First-principles data

crystal & case & method & remark & ε(+5/+4) − E_VBM, a-HfO2 [eV] & ε(+4/+3) − E_VBM, a-HfO2 [eV] \\
\hline
N on O's site near the interface of amorphous HfO2 on amorphous SiO2 & 1.3 Å into the amorphous HfO2 from interface 1, at a site bonded to 3 Hf & TASK & one site in one model; a metastable level in HSE06; a nearby site is lower; a lower state of another sort isn't counted; includes a wider rearrangement of the stack; not converged with the cell's size; an unsure charge correction; the same calculation in HSE06 missed its lab check & 1.51 & 0.60 \\